compound; system; functional; remark; result
amorphous In-Zn-O with In:Zn = 1:2; O atom (neighbours Zn at 1.93 Å (which has 5 O), Zn at 1.97 Å (4 O), Zn at 1.98 Å (4 O), Zn at 1.98 Å (4 O)), non-defective cell, melt-quench realization 3, spectrum broadened by 1 eV, photon energies calibrated using the experimental ZnO peak; r2SCAN with a full core hole; "not checked against measurements; a learned potential made the glass"; "X-ray absorption cross-section σ at O K-edge peak 1 of 5 0.98 Mb; O K-edge XAS peak cross-section (peak 2 of 5) 0.96 Mb; σ_abs at the 3rd of 5 O K-edge peaks 0.62 Mb; O K-edge XAS peak cross-section (peak 4 of 5) 0.63 Mb; O K-edge XAS peak cross-section (peak 5 of 5) 0.47 Mb"
amorphous In-Ga-Zn oxide (In:Ga:Zn = 3:2:1); "O atom (neighbours Ga at 1.87 Å (which has 4 O), Ga at 1.93 Å (4 O), In at 2.13 Å (6 O); 1.46 Å from the defect) at an O vacancy (charge +2; the missing O was bonded to 1 In and 2 Ga; nearest metals Ga at 1.7 Å, In at 2.4 Å, Ga at 2.9 Å, Ga at 3.0 Å and In at 3.4 Å), 1 eV broadening, energy scale calibrated to ZnO's measured peak"; r2SCAN with half a core hole; "not checked against measurements; a learned potential made the glass; includes a lasting rearrangement of the glass"; height of the only peak in the O K-edge absorption cross-section 1.35 Mb
amorphous In-Ga-Zn oxide (In:Ga:Zn = 2:2:1); O atom (neighbours Ga at 1.89 Å (which has 5 O), In at 2.06 Å (6 O), In at 2.25 Å (5 O)), defect-free, quenched sample 6, 1 eV broadening, energy scale calibrated to ZnO's measured peak; r2SCAN with half a core hole; "not checked against measurements; a learned potential made the glass"; "X-ray absorption cross-section σ at O K-edge peak 1 of 3 1.07 Mb; O K-edge XAS peak cross-section (peak 2 of 3) 0.70 Mb; σ_abs at the 3rd of 3 O K-edge peaks 0.94 Mb"
amorphous In-Ga-Zn-O (In:Ga:Zn = 5:1:6); "O atom (neighbours Zn at 1.94 Å (which has 4 O), Zn at 1.94 Å (4 O), In at 2.14 Å (6 O); 3.61 Å from the defect) at an O vacancy (charge 0; the missing O was bonded to 1 In and 3 Zn; nearest metals In at 1.8 Å, Zn at 1.9 Å, Zn at 2.1 Å, Zn at 2.7 Å and Zn at 3.7 Å), 1 eV smearing, energy calibration from the experimental ZnO peak position"; LAK with a full core hole on r2SCAN geometries; "not checked against measurements; a learned potential made the glass"; "X-ray absorption cross-section σ at O K-edge peak 1 of 4 0.95 Mb; O K-edge XAS peak cross-section (peak 2 of 4) 0.65 Mb; σ_abs at the 3rd of 4 O K-edge peaks 0.40 Mb; O K-edge XAS peak cross-section (peak 4 of 4) 0.45 Mb"
amorphous In-Ga oxide (In:Ga = 2:1); "O atom (neighbours Ga at 2.02 Å (which has 5 O), Ga at 2.02 Å (5 O), In at 2.11 Å (5 O), In at 2.36 Å (6 O); 3.03 Å from the defect) at an O vacancy (charge 0; the missing O was bonded to 2 In and 2 Ga; nearest metals In at 1.8 Å, Ga at 1.8 Å, In at 2.1 Å, Ga at 2.3 Å and Ga at 3.7 Å), 1 eV broadening, energy scale calibrated to ZnO's measured peak"; r2SCAN with half a core hole; "not checked against measurements; a learned potential made the glass"; "X-ray absorption cross-section σ at O K-edge peak 1 of 3 0.96 Mb; O K-edge XAS peak cross-section (peak 2 of 3) 0.85 Mb; σ_abs at the 3rd of 3 O K-edge peaks 0.96 Mb"
amorphous InGaZnO4 (cooled at 270 K/ps); O atom (neighbours Ga at 1.86 Å (which has 4 O), Zn at 2.06 Å (5 O), In at 2.22 Å (6 O)), defect-free, quenched sample 7, 1 eV broadening, energy scale calibrated to ZnO's measured peak; r2SCAN with half a core hole; "not checked against measurements; a learned potential made the glass"; "X-ray absorption cross-section σ at O K-edge peak 1 of 3 1.21 Mb; O K-edge XAS peak cross-section (peak 2 of 3) 1.14 Mb; σ_abs at the 3rd of 3 O K-edge peaks 0.41 Mb"
amorphous In-Zn-O with In:Zn = 1:5; "O atom (of a hydroxyl; neighbours Zn at 1.93 Å (which has 4 O), Zn at 1.97 Å (4 O); H at 0.982 Å; 0.98 Å from the defect) at interstitial H (charge +1; as a hydroxyl; nearest metals Zn at 2.4 Å, Zn at 2.6 Å, Zn at 2.6 Å, Zn at 2.8 Å and Zn at 2.9 Å), 1 eV smearing, energy calibration from the experimental ZnO peak position"; r2SCAN with half a core hole; "not checked against measurements; a learned potential made the glass; includes a lasting rearrangement of the glass"; "X-ray absorption cross-section σ at O K-edge peak 1 of 2 1.07 Mb; O K-edge XAS peak cross-section (peak 2 of 2) 1.05 Mb"
amorphous In-Ga-Zn-O (In:Ga:Zn = 2:1:3); "O atom (neighbours Ga at 1.88 Å (which has 4 O), In at 2.18 Å (5 O), In at 2.25 Å (4 O), In at 2.34 Å (5 O); 2.6 Å from the defect) at an O vacancy (charge 0; the missing O was bonded to 3 In; nearest metals In at 1.9 Å, In at 2.0 Å, In at 2.6 Å, Ga at 2.7 Å and Ga at 3.2 Å), 1 eV smearing, energy calibration from the experimental ZnO peak position"; r2SCAN with half a core hole; "not checked against measurements; a learned potential made the glass"; "X-ray absorption cross-section σ at O K-edge peak 1 of 5 0.79 Mb; O K-edge XAS peak cross-section (peak 2 of 5) 0.85 Mb; σ_abs at the 3rd of 5 O K-edge peaks 1.02 Mb; O K-edge XAS peak cross-section (peak 4 of 5) 0.79 Mb; O K-edge XAS peak cross-section (peak 5 of 5) 0.45 Mb"